clean C54-TiSi$_{2}$(001), C atom (bonded to 3 H and C; one of 2 alike) of intact adsorbed iPrOH, 0.64 nm⁻² coverage | r²SCAN on r²SCAN+rVV10 geometries (remark: the thin slab distorts; the surface is metastable, as it has a lower form; the hole is probably overscreened in this small cell) | QTAIM charge of C in the presence of the core hole, including the hole's charge -1.16 e | screening electrons gained by the adsorbate with the core hole (Bader count, which overstates charge transfer) 0.42
Al(CH$_{3}$CH(CH$_{2}$)CH$_{3}$)(Cp)* decomposition to Al(Cp)* and CH$_{3}$CH(CH$_{2}$)CH$_{3}$* on IrAl(110) (Al/Ir-terminated) | harmonic transition-state theory on r²SCAN+rVV10//rev-vdW-DF2 (remark: the same calculation in rev-vdW-DF2 missed its lab check on barriers; no saddle, as the path falls straight to the products) | log10 k$_{fwd}$ (s⁻¹) at 200 °C -1.1 | log10 k$_{fwd}$ (s⁻¹) at 300 °C 1.5 | log10 k$_{fwd}$ (s⁻¹) at 400 °C 3.4 | 300 °C reverse rate constant per site at unit coverages, log10(k/s⁻¹) 3.6